When B at the Si position next to P at the Si position in alpha-quartz SiO2 (P3_221, No. 154) (spin state with total moment 1 μB for defect charge -1 and 0 μB for defect charge -2, metastable form of the defect at charge -2) is calculated with HSE06 (remark: one charge is never the lowest (negative U); the pair isn't bound at some charges; such values missed their lab check), the emission linewidth at 0 K for hole capture by the -2 charge state is 0.67 eV. We ran HISS on Zr on Ga's site in zinc-blende GaP (F-43m) (net spin 0 μB at charge +1 and 1 μB at charge 0) (remark: such values missed their lab check) and found that its full width at half maximum of the emission band at 0 K for electron capture at charge +1 is 0.14 eV and its emission linewidth at 0 K for hole capture by the 0 charge state is 0.14 eV. When As on Si's site next to Cl on C's site in 4H-SiC (P63mc) (on the hexagonal site of Si and the quasi-cubic site of C, net spin 1 μB at charge +3 and 0 μB at charge +2) is calculated with HISS (remark: the pair isn't bound at some charges; such values missed their lab check), the full width at half maximum of the emission band at 0 K for electron capture at charge +3 is 0.34 eV and the emission linewidth at 0 K for hole capture by the +2 charge state is 0.39 eV. We ran HISS on W at the Al position in corundum (Al2O3) (N↑ − N↓ equivalent to 2 μB at q = -1 and 1 μB at q = -2) (remark: one charge is never the lowest (negative U); a lower state was found; such values missed their lab check) and found that its emission linewidth at 0 K for hole capture by the -2 charge state is 0.65 eV. We ran HSE06 on Ca on Al's site next to a vacancy of N in wurtzite AlN (P63mc) (net spin 1 μB at charge +1 and 0 μB at charge 0) (remark: such values missed their lab check) and found that its full width at half maximum of the emission band at 0 K for electron capture at charge +1 is 0.51 eV. When Au on Hf's site in HfZrO4 (Pc) (net spin 1 μB at charge 0 and 0 μB at charge -1) is calculated with DD-r2SCAN (remark: such values missed their lab check), the full width at half maximum of the emission band at 0 K for electron capture at charge 0 is 0.53 eV. We ran r²SCAN on S at the O position next to a vacant O site in β-Ga2O3 (C2/m, No. 12) (first O site 3-coordinate by Ga, mean 1.91 Å, second O site 3-coordinate by Ga, mean 1.87 Å, spin-only moments 1 μB (charge +1) and 0 μB (charge 0), charge +1 in a higher-lying local minimum) (remark: one charge is never the lowest (negative U); such values missed their lab check) and found that its full width at half maximum of the emission band at 0 K for electron capture at charge +1 is 0.49 eV. When Sb on a lattice site next to the Si self-interstitial in diamond cubic Si (Fd-3m, No. 227) (spin state with total moment 0 μB for defect charge +1 and 1 μB for defect charge 0, metastable form of the defect at charge +1) is calculated with r²SCAN (remark: it has rearranged away from the named sites; one charge would lose its carrier to a band; such values missed their lab check), the full width at half maximum of the emission band at 0 K for electron capture at charge +1 is 0.05 eV.